Computed values

tin diselenide/In2Se3-tet heterobilayer
functional: r²SCAN+rVV10 with HSE06 band edges
remark: unreliable, as it has next to no gap; this method failed a lab check: barrier for holes
valence band lineup (In2Se3-tet measured from SnSe2): 0.956 eV

CH/hafnium nitride bromide heterobilayer
functional: r²SCAN+rVV10 with HSE06 band edges
remark: unreliable, as it has next to no gap; this method failed a lab check: barrier for holes
valence band lineup (HfNBr measured from CH): -1.79 eV

CdPSe3/zirconium nitride chloride heterobilayer
functional: r²SCAN+rVV10 with HSE06 band edges
remark: this method failed a lab check: barrier for holes
valence band lineup (ZrNCl measured from CdPSe3): -1.19 eV

WTeSe/molybdenum disulfide heterobilayer
functional: r²SCAN+rVV10 with HSE06 band edges
remark: this method failed a lab check: barrier for holes
valence band lineup (MoS2 measured from WTeSe): -0.825 eV

MoTeSe/molybdenum diselenide heterobilayer
functional: r²SCAN+rVV10 with HSE06 band edges
remark: this method failed a lab check: barrier for holes
valence band lineup (MoSe2 measured from MoTeSe): 0.131 eV

tin disulfide/hafnium disulfide heterobilayer
functional: r²SCAN+rVV10 with HSE06 band edges
remark: this method failed a lab check: barrier for holes
valence band lineup (HfS2 measured from SnS2): 0.504 eV

yttrium oxybromide/WSTe heterobilayer
functional: r²SCAN+rVV10 with HSE06 band edges
remark: this method failed a lab check: barrier for holes
valence band lineup (WSTe measured from YOBr): 3.46 eV

MgI2 on MoSi2N4
functional: r²SCAN+rVV10 with HSE06 band edges
remark: this method failed a lab check: barrier for holes
valence band lineup (MoSi2N4 measured from MgI2): 0.771 eV

LaOCl on Cu2WS4
functional: r²SCAN+rVV10 with HSE06 band edges
remark: this method failed a lab check: barrier for holes
valence band lineup (Cu2WS4 measured from LaOCl): 1.68 eV

MoSeTe/In2Se3-tet heterobilayer
functional: r²SCAN+rVV10 with HSE06 band edges
remark: this method failed a lab check: barrier for holes
valence band lineup (In2Se3-tet measured from MoSeTe): -0.471 eV

tin monoxide/MoSSe heterobilayer
functional: r²SCAN+rVV10 with HSE06 band edges
remark: this method failed a lab check: barrier for holes
valence band lineup (MoSSe measured from SnO): 0.575 eV

arsenene on Bi2Te3
functional: r²SCAN+rVV10 with HSE06 band edges
remark: this method failed a lab check: barrier for holes
valence band lineup (Bi2Te3 measured from arsenene): 0.0651 eV